{"compound": "aqueous conversion of [Mg(C4H3O6)(H2O)4]⁻ (octahedral, singlet, ligand bound by 1 alcohol O and 1 alcohol OH, protonated at coordinated alcohol O) to [Mg(C4H4O6)(OH)(H2O)2]⁻ (octahedral, singlet, ligand bound by 1 alcohol OH and 2 carboxyl O, protonated at alcohol O and coordinated alcohol O)", "system": "balanced by liquid water; ligand, in any protonation state: L-tartrate", "method": "ωB97M-V/SMD//B3LYP-D4 with no outer waters", "remark": "not checked against measurements", "standard Gibbs free energy change at 25 °C [kJ/mol]": -10.3}
{"compound": "aqueous conversion of [Cu(C6H12NO4)(H2O)2]⁺ (distorted octahedral, doublet, ligand bound by 2 alcohol OH, 1 amine N and 1 carboxyl O, protonated at coordinated alcohol O ×2) to [Cu(C6H12NO4)(H2O)3]⁺ (octahedral, doublet, ligand bound by 1 alcohol OH, 1 amine N and 1 carboxyl O, protonated at alcohol O and coordinated alcohol O)", "system": "balanced by liquid water; ligand, in any protonation state: bicinate", "method": "PBE0-D3(BJ)/SMD//B3LYP-D4 with no outer waters", "remark": "not checked against measurements", "standard Gibbs free energy change at 25 °C [kJ/mol]": 17.2}
{"compound": "aqueous conversion of [Zr(HPO4)2(OH)(H2O)2]⁻ (pentagonal bipyramidal, singlet, ligand bound by 4 phosphoryl O, protonated at phosphoryl O ×2) to [Zr(HPO4)(H2PO4)(OH)2(H2O)]⁻ (octahedral, singlet, ligand bound by 3 phosphoryl O, protonated at phosphoryl O ×3)", "system": "balanced by liquid water; ligand, in any protonation state: phosphate", "method": "r2SCAN-D4/SMD//B3LYP-D4 with no outer waters", "remark": "not checked against measurements", "standard Gibbs free energy change at 25 °C [kJ/mol]": 0.0}
{"compound": "aqueous conversion of [Ru(C2H3O2)(OH)3(H2O)2] (octahedral, triplet, ligand bound by 1 carboxyl O) to [Ru(C2H3O2)(OH)3(H2O)2] (octahedral, singlet, ligand bound by 1 carboxyl O)", "system": "ligand, in any protonation state: acetate", "method": "PBE0-D3(BJ)/SMD//B3LYP-D4 with no outer waters", "remark": "not checked against measurements", "standard Gibbs free energy change at 25 °C [kJ/mol]": 21.8}
{"compound": "aqueous conversion of [Ti(C6H4O2)2(OH)(H2O)]⁻ (distorted octahedral, singlet, ligand bound by 4 phenolic O) to [Ti(C6H4O2)(C6H5O2)(OH)2(H2O)]⁻ (octahedral, singlet, ligand bound by 3 phenolic O, protonated at phenolic O)", "system": "balanced by liquid water; ligand, in any protonation state: catecholate", "method": "LC-ωPBE-D3(BJ)/SMD//B3LYP-D4 with no outer waters", "remark": "not checked against measurements", "standard Gibbs free energy change at 25 °C [kJ/mol]": 13.5}
{"compound": "aqueous conversion of [Pb(C3H3O4)(H2O)3]⁺ (roughly square pyramidal, singlet, ligand bound by 2 carboxyl O, protonated at carboxyl O) to [Pb(C3H3O4)(H2O)2]⁺ (seesaw, singlet, ligand bound by 2 carboxyl O, protonated at carboxyl O)", "system": "balanced by liquid water; ligand, in any protonation state: malonate", "method": "LC-ωPBE-D3(BJ)/SMD//B3LYP-D4 with no outer waters", "remark": "not checked against measurements", "standard Gibbs free energy change at 25 °C [kJ/mol]": -3.3}
{"compound": "aqueous conversion of [Pb(H2PO4)2(H2O)3] (roughly square pyramidal, singlet, ligand bound by 2 phosphoryl O, protonated at phosphoryl O ×4) to [Pb(H2PO4)2(H2O)] (trigonal pyramidal, singlet, ligand bound by 2 phosphoryl O, protonated at phosphoryl O ×4)", "system": "balanced by liquid water; ligand, in any protonation state: phosphate", "method": "ωB97M-V/SMD//B3LYP-D4 with no outer waters", "remark": "not checked against measurements", "standard Gibbs free energy change at 25 °C [kJ/mol]": -6.8}
{"compound": "the aqueous conversion of [Zr(C7H4O3)(H2O)6]²⁺ (square antiprismatic, singlet, ligand bound by 1 carboxyl O and 1 phenolic O) to [Zr(C7H5O3)(OH)(H2O)4]²⁺ (pentagonal bipyramidal, singlet, ligand bound by 1 carboxyl O and 1 phenolic O, protonated at carboxyl O)", "system": "balanced by liquid water; ligand, in any protonation state: salicylate", "method": "ωB97M-V/SMD//B3LYP-D4 with no outer waters", "remark": "not checked against measurements", "standard Gibbs free energy change at 25 °C [kJ/mol]": -4.1}
{"compound": "aqueous conversion of [Y(C4H3O6)(H2O)6] (capped square antiprismatic, singlet, ligand bound by 1 alcohol O and 2 carboxyl O, protonated at alcohol O) to [Y(C4H3O6)(H2O)4] (capped trigonal prismatic, singlet, ligand bound by 1 alcohol O and 2 carboxyl O, protonated at alcohol O)", "system": "balanced by liquid water; ligand, in any protonation state: L-tartrate", "method": "ωB97M-V/SMD//B3LYP-D4 with no outer waters", "remark": "not checked against measurements", "standard Gibbs free energy change at 25 °C [kJ/mol]": -9.6}
{"compound": "aqueous conversion of [Cu(H2P2O7)(H2O)2]⁻ (distorted T-shaped, singlet, ligand bound by 1 phosphoryl O, protonated at phosphoryl O ×2) to [Cu(H2P2O7)(H2O)]⁻ (T-shaped, singlet, ligand bound by 2 phosphoryl O, protonated at phosphoryl O ×2)", "system": "balanced by liquid water; ligand, in any protonation state: pyrophosphate", "method": "LC-ωPBE-D3(BJ)/SMD//B3LYP-D4 with no outer waters", "remark": "not checked against measurements", "standard Gibbs free energy change at 25 °C [kJ/mol]": -10.0}
{"compound": "aqueous conversion of [Ti(C2O4)2(OH)(H2O)]⁻ (distorted octahedral, singlet, ligand bound by 4 carboxyl O) to [Ti(C2HO4)(C2O4)(OH)2]⁻ (octahedral, singlet, ligand bound by 4 carboxyl O, protonated at carboxyl O)", "system": "balanced by liquid water; ligand, in any protonation state: oxalate", "method": "PBE0-D3(BJ)/SMD//B3LYP-D4 with no outer waters", "remark": "not checked against measurements", "standard Gibbs free energy change at 25 °C [kJ/mol]": 15.8}
{"compound": "aqueous conversion of [Hg(C2H3N3)2(H2O)3]²⁺ (distorted square pyramidal, singlet, ligand bound by 2 ring N, protonated at ring N ×2) to [Hg(C2H3N3)2(H2O)]²⁺ (T-shaped, singlet, ligand bound by 2 ring N, protonated at ring N ×2)", "system": "balanced by liquid water; ligand, in any protonation state: 1,2,4-triazole", "method": "PBE0-D3(BJ)/SMD//B3LYP-D4 with no outer waters", "remark": "not checked against measurements; a structure keeps a stray imaginary mode", "standard Gibbs free energy change at 25 °C [kJ/mol]": -10.9}
{"compound": "the aqueous conversion of [Zr(P2O7)(H2O)6] (square antiprismatic, singlet, ligand bound by 2 phosphoryl O) to [Zr(HP2O7)(OH)(H2O)4] (pentagonal bipyramidal, singlet, ligand bound by 2 phosphoryl O, protonated at phosphoryl O)", "system": "balanced by liquid water; ligand, in any protonation state: pyrophosphate", "method": "PBE0-D3(BJ)/SMD//B3LYP-D4 with no outer waters", "remark": "not checked against measurements", "standard Gibbs free energy change at 25 °C [kJ/mol]": -21.0}
{"compound": "aqueous conversion of [Zr(C6H5O7)(OH)2(H2O)2]⁻ (capped octahedral, singlet, ligand bound by 1 alcohol O and 2 carboxyl O, protonated at carboxyl O) to [Zr(C6H5O7)(OH)2(H2O)]⁻ (octahedral, singlet, ligand bound by 1 alcohol OH and 2 carboxyl O, protonated at coordinated alcohol O)", "system": "balanced by liquid water; ligand, in any protonation state: citrate", "method": "r2SCAN-D4/SMD//B3LYP-D4 with no outer waters", "remark": "not checked against measurements", "standard Gibbs free energy change at 25 °C [kJ/mol]": -5.1}
{"compound": "aqueous conversion of [Ti(C4H3O5)(OH)3]²⁻ (distorted octahedral, singlet, ligand bound by 1 alcohol O and 2 carboxyl O) to [Ti(C4H3O5)(OH)3(H2O)]²⁻ (octahedral, singlet, ligand bound by 1 alcohol O and 1 carboxyl O)", "system": "balanced by liquid water; ligand, in any protonation state: L-malate", "method": "LC-ωPBE-D3(BJ)/SMD//B3LYP-D4 with no outer waters", "remark": "not checked against measurements", "standard Gibbs free energy change at 25 °C [kJ/mol]": 21.4}
{"compound": "aqueous conversion of [Ti(C7H5O3)(OH)(H2O)3]²⁺ (distorted octahedral, singlet, ligand bound by 1 carboxyl O and 1 phenolic O, protonated at carboxyl O) to [TiO(C7H6O3)(H2O)4]²⁺ (octahedral, singlet, ligand bound by 1 carboxyl O, protonated at carboxyl O and phenolic O)", "system": "balanced by liquid water; ligand, in any protonation state: salicylate", "method": "r2SCAN-D4/SMD//B3LYP-D4 with no outer waters", "remark": "not checked against measurements", "standard Gibbs free energy change at 25 °C [kJ/mol]": 33.4}
{"compound": "the aqueous conversion of [Zr(C7H5O3)(OH)3(H2O)2] (distorted octahedral, singlet, ligand bound by 1 carboxyl O, protonated at phenolic O) to [Zr(C7H5O3)(OH)3(H2O)] (octahedral, singlet, ligand bound by 1 carboxyl O and 1 phenolic O, protonated at carboxyl O)", "system": "balanced by liquid water; ligand, in any protonation state: salicylate", "method": "r2SCAN-D4/SMD//B3LYP-D4 with no outer waters", "remark": "not checked against measurements", "standard Gibbs free energy change at 25 °C [kJ/mol]": 9.4}
{"compound": "aqueous conversion of [Ni(CH2N5)2(OH)(H2O)3]⁻ (octahedral, triplet, ligand bound by 2 ring N) to [Ni(CH2N5)2(OH)(H2O)2]⁻ (square pyramidal, triplet, ligand bound by 2 ring N)", "system": "balanced by liquid water; ligand, in any protonation state: 5-aminotetrazolate", "method": "ωB97M-V/SMD//B3LYP-D4 with no outer waters", "remark": "not checked against measurements; a species may have a lower form", "standard Gibbs free energy change at 25 °C [kJ/mol]": 0.4}
{"compound": "aqueous conversion of [TeO(C3H2O4)(OH)4]²⁻ (octahedral, singlet, ligand bound by 1 carboxyl O) to [TeO2(C3H2O4)(OH)2]²⁻ (octahedral, singlet, ligand bound by 2 carboxyl O)", "system": "balanced by liquid water; ligand, in any protonation state: malonate", "method": "LC-ωPBE-D3(BJ)/SMD//B3LYP-D4 with no outer waters", "remark": "not checked against measurements", "standard Gibbs free energy change at 25 °C [kJ/mol]": 16.6}
{"compound": "aqueous conversion of [Cd(C6H4O2)2(H2O)2]²⁻ (distorted trigonal bipyramidal, singlet, ligand bound by 3 phenolic O) to [Cd(C6H4O2)2]²⁻ (tetrahedral, singlet, ligand bound by 4 phenolic O)", "system": "balanced by liquid water; ligand, in any protonation state: catecholate", "method": "ωB97M-V/SMD//B3LYP-D4 with no outer waters", "remark": "not checked against measurements", "standard Gibbs free energy change at 25 °C [kJ/mol]": -29.1}
{"compound": "aqueous conversion of [Sn(NH3)(H2O)4]²⁺ (roughly square pyramidal, singlet) to [Sn(NH3)(H2O)3]²⁺ (seesaw, singlet)", "system": "balanced with H2O(l)", "method": "r2SCAN-D4/SMD//B3LYP-D4 with no outer waters", "remark": "not checked against measurements", "standard Gibbs free energy change at 25 °C [kJ/mol]": -0.5}
{"compound": "aqueous conversion of [Hf(C6H5O3)(OH)3(H2O)] (distorted octahedral, singlet, ligand bound by 1 carbonyl O and 1 phenolic O) to [Hf(C6H5O3)(OH)3] (trigonal bipyramidal, singlet, ligand bound by 1 carbonyl O and 1 phenolic O)", "system": "balanced by liquid water; ligand, in any protonation state: maltolate", "method": "LC-ωPBE-D3(BJ)/SMD//B3LYP-D4 with no outer waters", "remark": "not checked against measurements", "standard Gibbs free energy change at 25 °C [kJ/mol]": 12.9}
{"compound": "aqueous conversion of [Au(C3H2O4)(OH)(H2O)] (square planar, singlet, ligand bound by 2 carboxyl O) to [Au(C3H3O4)(OH)2] (square planar, singlet, ligand bound by 2 carboxyl O, protonated at carboxyl O)", "system": "balanced by liquid water; ligand, in any protonation state: malonate", "method": "ωB97M-V/SMD//B3LYP-D4 with no outer waters", "remark": "not checked against measurements", "standard Gibbs free energy change at 25 °C [kJ/mol]": 13.8}
{"compound": "aqueous conversion of [Zn(C6H8N3O2)(H2O)3]⁺ (octahedral, singlet, ligand bound by 1 amine N, 1 carboxyl O and 1 ring N, protonated at ring N) to [Zn(C6H8N3O2)(H2O)]⁺ (tetrahedral, singlet, ligand bound by 1 amine N, 1 carboxyl O and 1 ring N, protonated at ring N)", "system": "balanced by liquid water; ligand, in any protonation state: L-histidinate", "method": "r2SCAN-D4/SMD//B3LYP-D4 with no outer waters", "remark": "not checked against measurements", "standard Gibbs free energy change at 25 °C [kJ/mol]": 23.8}